DFT results

gaseous ZnHBr (name: bromohydridozinc) was studied in ωB97X-D3(BJ), where its interatomic distance d(Zn-H) equals 1.522 Å, its interatomic distance d(Zn-Br) equals 2.236 Å and its angle between the Zn–Br and Zn–H bonds equals 180 °.
gaseous ZnHEt⁺ (doublet, cation of: ethylhydridozinc) was studied in ωB97X-D3(BJ), where its zinc–hydrogen distance (centre to ligand) equals 1.526 Å, its zinc–carbon distance (centre to ligand) equals 2.163 Å and its angle between the Zn–C and Zn–H bonds equals 179 °.
Within ωB97X-D3(BJ), gaseous ZnHI⁻ (doublet, anion of: hydridoiodozinc) is found to have an interatomic distance d(Zn-H) of 1.634 Å, an interatomic distance d(Zn-I) of 2.664 Å and an angle between the Zn–H and Zn–I bonds of 117 °.
the ligand-exchange pathway from ZnCl2 + SiH2Cl2 to ZnHCl + SiHCl3 in the gas phase was studied in ωB97X-D3(BJ), where its r_Zn–H (new bond in product 1) equals 1.52 Å, its MBO of the newly formed Zn–H bond in product 1 equals 0.96, its Hirshfeld charge of Zn in the first product equals 0.45 e, its Si-Cl distance (new bond, second product) equals 2.03 Å, its Mayer bond order between the newly bonded Si and Cl atoms in the second product equals 1.22 and its Hirshfeld partial charge q(Si) in the second product equals 0.35 e.
gaseous ZnH(hmds) (name: (bis(trimethylsilyl)amido)hydridozinc) was studied in ωB97X-D3(BJ), where its zinc–hydrogen distance (centre to ligand) equals 1.525 Å, its interatomic distance d(Zn-N) equals 1.829 Å and its angle between the Zn–H and Zn–N bonds equals 180 °.
Within ωB97X-D3(BJ), the transition state of the gas-phase ligand exchange WH2Cp2 + Zn(C2H5)2 → WH(C2H5)Cp2 + ZnH(C2H5) (singlet reaction channel) is found to have a distance between the Zn and H atoms of the bond being made of 1.85 Å and a Mayer bond order between the bond-forming Zn and H atoms of 0.32.
Within ωB97X-D3(BJ), gaseous ZnH⁺ (singlet, cation of: zinc monohydride) is found to have an interatomic distance d(Zn-H) of 1.526 Å.
Within PBE0-D3(BJ), gaseous ZnHPh is found to have a central-atom-to-ligand Zn-H distance of 1.522 Å, a central-atom-to-ligand Zn-C distance of 1.920 Å, an intrinsic atomic orbital partial charge on the central zinc of 1.10 e and an atoms-in-molecules (AIM) charge of the central Zn atom of 0.79 e.
gaseous ZnH(nPr) was studied in PBE0-D3(BJ), where its central-atom-to-ligand Zn-H distance equals 1.530 Å, its central-atom-to-ligand Zn-C distance equals 1.942 Å, its intrinsic atomic orbital partial charge on the central zinc equals 1.08 e and its atoms-in-molecules (AIM) charge of the central Zn atom equals 0.76 e.
Within ωB97X-D3(BJ), gaseous ZnHCl⁺ (doublet, cation of: chlorohydridozinc) is found to have an interatomic distance d(Zn-H) of 1.509 Å, an interatomic distance d(Zn-Cl) of 2.351 Å and an angle between the Zn–Cl and Zn–H bonds of 180 °.
Within PBE0-D3(BJ), gaseous ZnH(OH) is found to have a central-atom-to-ligand Zn-H distance of 1.496 Å, a central-atom-to-ligand Zn-O distance of 1.765 Å, an intrinsic atomic orbital partial charge on the central zinc of 1.20 e and an atoms-in-molecules (AIM) charge of the central Zn atom of 0.94 e.
gaseous ZnH(hmds)⁺ (doublet, cation of: (bis(trimethylsilyl)amido)hydridozinc) was studied in ωB97X-D3(BJ), where its zinc–hydrogen distance (centre to ligand) equals 1.512 Å, its interatomic distance d(Zn-N) equals 1.914 Å and its angle between the Zn–H and Zn–N bonds equals 180 °.
gaseous [ZnH(NEt2)]2 was studied in PBE0-D3(BJ), where its central-atom-to-ligand Zn-H distance equals 1.541 Å, its shortest centre–ligand Zn–N bond length equals 2.034 Å, its upper end of the range of central Zn to ligand N distances equals 2.038 Å, its intrinsic atomic orbital partial charge on the central zinc equals 1.20 e, its atoms-in-molecules (AIM) charge of the central Zn atom equals 0.92 e and its distance between the two central atoms equals 2.839 Å.